Within DFT-PBEsol, a single Ru adatom on chlorinated monoclinic HfO2(-111), with 2.3 terminal Cl and 6.9 bridging Cl per nm² (including reactive configurations with the surface) (remark: the same calculation in r2SCAN+rVV10 missed its lab check; may include a change of the surface itself; it reacts with the surface, and a lower structure may well be missing) is found to have a binding energy against the free atom (positive if bound) of 4.79 eV.
Within r2SCAN+rVV10, a single Sb adatom on Si(111), with one CH3 on each top Si atom (prior to any reaction with the substrate) (remark: this method missed its lab check) is found to have a binding energy against the free atom (positive if bound) of 0.14 eV.
a single Mo adatom on Ag(111) (unreacted with the surface) was studied in r2SCAN+rVV10 (remark: this method missed its lab check), where its binding energy against the free atom (positive if bound) equals 1.94 eV.
Within HSE06+D3(BJ)//r2SCAN+rVV10, a single Mo adatom on α-cristobalite SiO2(101) with 4.9 single silanols per nm² (unreacted with the surface) (remark: the same calculation in r2SCAN+rVV10 missed its lab check; rests on an intact structure that is metastable against reacting with the surface; the program warned about an electronic state) is found to have a binding energy against the free atom (positive if bound) of 0.47 eV.
Within HSE06+D3(BJ)//r2SCAN+rVV10, a single Ir adatom on β-Si3N4(10-10) with 4.5 NH2 and 4.5 NH per nm² (prior to any reaction with the substrate) (remark: the same calculation in r2SCAN+rVV10 missed its lab check; an atom lies within the surface; rests on an intact structure that is metastable against reacting with the surface) is found to have a binding energy against the free atom (positive if bound) of 2.50 eV.
an isolated Al atom on pristine Pnma-NiSi(010) (b < a, c) (including reactive configurations with the surface) was studied in r2SCAN+rVV10 (remark: this method missed its lab check; may include a change of the surface itself; it reacts with the surface, and a lower structure may well be missing; the thin slab distorts; the surface is metastable, as it has a lower form), where its binding energy against the free atom (positive if bound) equals 4.51 eV.
Within DFT-PBEsol, a single Rh atom adsorbed on monolayer MoS2 (prior to any reaction with the substrate) (remark: the same calculation in r2SCAN+rVV10 missed its lab check) is found to have a binding energy against the free atom (positive if bound) of 3.85 eV.
a single rhodium adatom on the germanium (100)-(2×1) surface with one hydrogen atom bonded to every dimer atom (including reactive configurations with the surface) was studied in HSE06+D3(BJ)//r2SCAN+rVV10 (remark: the same calculation in r2SCAN+rVV10 missed its lab check; it reacts with the surface, and a lower structure may well be missing), where its binding energy against the free atom (positive if bound) equals 3.45 eV.
Within DFT-PBEsol, a single Sn adatom on hydroxylated α-Al2O3(0001), with 15.3 bridging OH per nm² (prior to any reaction with the substrate) (remark: the same calculation in r2SCAN+rVV10 missed its lab check; the program warned about an electronic state) is found to have a binding energy against the free atom (positive if bound) of 1.24 eV.
a single Ta atom adsorbed on the distorted bare (100) surface of cubic TaN (prior to any reaction with the substrate) was studied in r2SCAN+rVV10 (remark: this method missed its lab check; rests on an intact structure that is metastable against reacting with the surface; the slab's magnetism may be an artefact; a soft, vacancy-free slab, unlike the real crystal), where its binding energy against the free atom (positive if bound) equals 5.09 eV.
Within r2SCAN+rVV10, an Ru adatom on Ru(0001) (prior to any reaction with the substrate) (remark: this method missed its lab check) is found to have a binding energy against the free atom (positive if bound) of 5.26 eV.
Within HSE06+D3(BJ)//r2SCAN+rVV10, a single W adatom on monolayer h-BN (prior to any reaction with the substrate) (remark: the same calculation in r2SCAN+rVV10 missed its lab check) is found to have a binding energy against the free atom (positive if bound) of 0.44 eV.
Within rev-vdW-DF2, a single Fe atom adsorbed on monolayer WSe2 (prior to any reaction with the substrate) (remark: the same calculation in r2SCAN+rVV10 missed its lab check) is found to have a binding energy against the free atom (positive if bound) of 1.54 eV.
a single Ir adatom on monolayer 1T-HfS2 (including any reaction with the surface) was studied in HSE06+D3(BJ)//r2SCAN+rVV10 (remark: the same calculation in r2SCAN+rVV10 missed its lab check; it reacts with the surface, and a lower structure may well be missing), where its binding energy against the free atom (positive if bound) equals 4.74 eV.
Within r2SCAN+rVV10, one Cu atom adsorbed on (2×1)-O/W(110) with 1/2 ML O at 3-fold hollow sites (prior to any reaction with the substrate) (remark: this method missed its lab check) is found to have a binding energy against the free atom (positive if bound) of 3.19 eV.
Within RPBE, an Al adatom on Ti(0001) (prior to any reaction with the substrate) (remark: the same calculation in r2SCAN+rVV10 missed its lab check; the slab's magnetism may be an artefact) is found to have a binding energy against the free atom (positive if bound) of 3.26 eV.
Within r2SCAN+rVV10, a single Mo atom adsorbed on monolayer WS2 (prior to any reaction with the substrate) (remark: this method missed its lab check) is found to have a binding energy against the free atom (positive if bound) of 0.81 eV.
Within RPBE, a single W adatom on bare TiC(100) (unreacted with the surface) (remark: the same calculation in r2SCAN+rVV10 missed its lab check) is found to have a binding energy against the free atom (positive if bound) of 4.59 eV.
Within HSE06+D3(BJ)//r2SCAN+rVV10, an isolated Cu atom adsorbed on the clean α-MoO3(010) surface (prior to any reaction with the substrate) (remark: the same calculation in r2SCAN+rVV10 missed its lab check; the program warned about an electronic state) is found to have a binding energy against the free atom (positive if bound) of 2.29 eV.
Within r2SCAN+rVV10, a single Pt adatom on clean AlN(10-10) (prior to any reaction with the substrate) (remark: this method missed its lab check) is found to have a binding energy against the free atom (positive if bound) of 4.23 eV.
a single Mo atom adsorbed on monolayer MoTe2 (prior to any reaction with the substrate) was studied in r2SCAN+rVV10 (remark: this method missed its lab check; an atom lies within the surface), where its binding energy against the free atom (positive if bound) equals 3.24 eV.
Within rev-vdW-DF2, a single Cu atom adsorbed on the bare (-111) surface of monoclinic ZrO2 (prior to any reaction with the substrate) (remark: the same calculation in r2SCAN+rVV10 missed its lab check) is found to have a binding energy against the free atom (positive if bound) of 1.24 eV.
a Ta adatom on Al(111) (prior to any reaction with the substrate) was studied in r2SCAN+rVV10 (remark: this method missed its lab check), where its binding energy against the free atom (positive if bound) equals 4.30 eV.
a single W adatom on clean MgO(100) (prior to any reaction with the substrate) was studied in HSE06+D3(BJ)//r2SCAN+rVV10 (remark: the same calculation in r2SCAN+rVV10 missed its lab check), where its binding energy against the free atom (positive if bound) equals 1.70 eV.